Task: estimate the DFT (r2SCAN) result for Ba₂Mg₃In₅ in P-4m2.
Answer: ΔHf -0.46 eV atom⁻¹

Q: What does r²SCAN+rVV10 give for the neutral point defect V_Te in Cu₂ZnGeTe₄ in I-4?
A: The vacancy-induced change in total magnetic moment is 0.00 μB.

Q: What does DFT (r2SCAN) give for LaFeSi in P4/nmm?
A: The maximum local magnetic moment is 2.42 μB, the μ_0M_s is 0.00 T, the magnitude of the spin polarisation of the Fermi-level density of states is 0.00 % and the energy advantage of parallel spin alignment over the best alternative arrangement is -154 meV per magnetic atom.

Q: What does G0W0 from r²SCAN (with r²SCAN's spin-orbit coupling added) give for defect chalcopyrite ZnGa2Se4 in I-4?
A: The calculated spin-orbit-corrected G0W0 minimum direct gap is 2.82 eV and the calculated Eg,dir − Eg (G0W0+SOC) is 0.00 eV.

Q: What does DFT (r2SCAN) give for LuIn₂(131) in Cmmm (remark: on (131), next to Lu)?
A: The adsorption energy ΔE_ads of H₂O dissociated into neighboring fragments, calculated with r2SCAN is -1.83 eV.

Task: estimate the hybrid DFT (HSE06) result for LiGe3SbTe5 in R3m.
Answer: calculated bandgap energy 1.01 eV

Task: estimate the r²SCAN+U result for the (02-3) surface of Nd8AlCr7O24 in P-1.
Answer: specific surface energy 1.59 J m-2

Q: What does r²SCAN+rVV10 give for HfSn₆Te₈(01-15) in R-3 (remark: perhaps lowered by a distortion)?
A: The specific surface energy is 0.22 J m-2.